DFT results

DFT (r2SCAN) predicts that a (101)-oriented tetragonal PtTa surface (P4/mmm) (t_film = 4.6 Å) (remark: doubtful) has a density of states within about 0.2 eV of the Fermi energy of 0.917 states/eV per atom.
DFT (PBEsol) gives the (001) surface of YZn2Sn2 (Cmcm) (6.5 Å film) (remark: doubtful) a density of states within about 0.2 eV of the Fermi energy of 0.695 states/eV per atom.
DFT (LDA) gives tetragonal CuPtW (P4/nmm) a density of states within about 0.2 eV of the Fermi energy of 0.429 states/eV per atom.
DFT (PBEsol) predicts that the (100) surface of Mg4AgCu (I422) (16.2 Å film) has a density of states within about 0.2 eV of the Fermi energy of 0.399 states/eV per atom.
DFT (r2SCAN) gives the (110) surface of LiPdH (P4/mmm) (9.7 Å film) a density of states within about 0.2 eV of the Fermi energy of 0.181 states/eV per atom.
HSE03 gives monoclinic Hf2S3 (C2/m) a density of states within about 0.2 eV of the Fermi energy of 0.361 states/eV per atom.
hybrid DFT (HSE06) gives the (10-10) surface of Zr6RuIn (R-3) (11.7 Å film) a density of states within about 0.2 eV of the Fermi energy of 0.824 states/eV per atom.
DFT (PBEsol) predicts that a (10-10)-oriented trigonal Pb2Ti6O surface (P-3m1) (t_film = 15.4 Å) has a density of states within about 0.2 eV of the Fermi energy of 1.102 states/eV per atom.
DFT (r2SCAN) gives a (100)-oriented orthorhombic Cu5Ag surface (Cmmm) (t_film = 10.9 Å) a density of states within about 0.2 eV of the Fermi energy of 0.287 states/eV per atom.
hybrid DFT (HSE06) predicts that a (100)-oriented tetragonal NiLaSiN surface (P4/nmm) (t_film = 9.5 Å) has a density of states within about 0.2 eV of the Fermi energy of 0.329 states/eV per atom.
hybrid DFT (HSE06) predicts that a (110)-oriented tetragonal Au3Hf2 surface (I4/mmm) (t_film = 4.9 Å) has a density of states within about 0.2 eV of the Fermi energy of 0.532 states/eV per atom.
DFT (LDA) gives orthorhombic IrPdTe3 (Cmc21) a density of states within about 0.2 eV of the Fermi energy of 0.581 states/eV per atom.
hybrid DFT (HSE06) predicts that the (100) surface of YCuBC (P4/nmm) (5.3 Å film) has a density of states within about 0.2 eV of the Fermi energy of 0.104 states/eV per atom.
DFT (PBEsol) predicts that a (100)-oriented tetragonal CuNiNb6 surface (I4/mmm) (t_film = 11.6 Å) has a density of states within about 0.2 eV of the Fermi energy of 1.110 states/eV per atom.
hybrid DFT (HSE06) gives a (110)-oriented cubic NiAuSb surface (F-43m) (t_film = 4.2 Å) a density of states within about 0.2 eV of the Fermi energy of 0.531 states/eV per atom.
DFT (r2SCAN) gives a (100) surface slab of In8Zn (t_film ≈ 10 Å, surface ∥ parent {110}_cubic) a density of states within about 0.2 eV of the Fermi energy of 0.455 states/eV per atom.
HSE06+D3(BJ) predicts that a sheet of Ta3WSe8 (Cm) (1 layer) has a density of states within about 0.2 eV of the Fermi energy of 0.325 states/eV per atom.
GAM gives a (0001)-oriented rhombohedral Pt3MnSb8 surface (R-3) (t_film = 11.1 Å) (remark: not the ground state) a density of states within about 0.2 eV of the Fermi energy of 0.500 states/eV per atom, a spin polarization near EF of -4.85 % and a maximum site-projected spin moment of 3.436 Bohr magnetons.
vdW-DF-C09 predicts that a (001)-oriented monoclinic GaAgCa2N surface (P21/m) (t_film = 7.4 Å) has a density of states within about 0.2 eV of the Fermi energy of 0.305 states/eV per atom.
DFT (LDA) gives the (110) surface of Ti3FeN (Cmcm) (5.7 Å film) a density of states within about 0.2 eV of the Fermi energy of 0.843 states/eV per atom.
DFT (PBEsol) predicts that a (010) surface slab of Cr2W3V3 (approximately 8 Å in thickness, {110}-oriented in the parent tetragonal frame, tantalum in place of the outermost vanadium) (remark: doubtful) has a density of states within about 0.2 eV of the Fermi energy of 0.845 states/eV per atom.
DFT (LDA) predicts that a (100)-oriented tetragonal CuCo2Ti2 surface (P4/mbm) (t_film = 10.0 Å) has a density of states within about 0.2 eV of the Fermi energy of 0.962 states/eV per atom.
DFT (r2SCAN) gives a (100)-oriented orthorhombic TiHf2N surface (Immm) (t_film = 11.3 Å) a density of states within about 0.2 eV of the Fermi energy of 0.836 states/eV per atom.
hybrid DFT (HSE06) gives a (001)-oriented orthorhombic Ga5NiIr6 surface (Immm) (t_film = 19.1 Å) a density of states within about 0.2 eV of the Fermi energy of 0.203 states/eV per atom, a spin polarization near EF of 2.53 % and a maximum site-projected spin moment of 1.339 Bohr magnetons.
DFT (r2SCAN) predicts that a (101)-oriented tetragonal Al4Fe5W surface (P4/mmm) (t_film = 11.3 Å) has a density of states within about 0.2 eV of the Fermi energy of 0.609 states/eV per atom, a spin polarization near EF of 3.90 % and a maximum site-projected spin moment of 3.053 Bohr magnetons.
DFT (PBEsol) gives a (100) surface slab of PtNb (around 9 Å in thickness) a density of states within about 0.2 eV of the Fermi energy of 1.027 states/eV per atom.
DFT (PBEsol) predicts that the (001) surface of Ba2CuO4 (I4/mmm) (6.4 Å film) has a density of states within about 0.2 eV of the Fermi energy of 0.884 states/eV per atom.
DFT (LDA) gives a (100) surface slab of Mo2Y2Ge2C (film thickness ~9 Å, plane indexed on the ordered lattice) a density of states within about 0.2 eV of the Fermi energy of 0.571 states/eV per atom.
hybrid DFT (HSE06) predicts that a (010)-oriented monoclinic Ag3Au surface (C2/m) (t_film = 4.3 Å) has a density of states within about 0.2 eV of the Fermi energy of 0.234 states/eV per atom.
DFT (PBEsol) gives a (100)-oriented tetragonal InCuPd2 surface (I4/mmm) (t_film = 10.1 Å) (remark: doubtful) a density of states within about 0.2 eV of the Fermi energy of 0.372 states/eV per atom.
hybrid DFT (HSE06) predicts that a (010)-oriented orthorhombic AlAu4 surface (Cmmm) (t_film = 4.9 Å) has a density of states within about 0.2 eV of the Fermi energy of 0.283 states/eV per atom.
DFT (r2SCAN) gives monoclinic CrSc2C2 (C2/m) a density of states within about 0.2 eV of the Fermi energy of 0.612 states/eV per atom.